Computed values

With DFT-PBEsol, we obtain for Ga6PNAs3Sb in Pm a transverse wave speed cT in a polycrystalline solid of 2.819 km s⁻¹ and a θD from elastic constants of 339.1 K.
Calculations on a (010)-oriented surface of Cd2HgSSe2 in Cmc21 (11.0 Å film) with sX-LDA yield a calculated min. direct gap of 1.545 eV.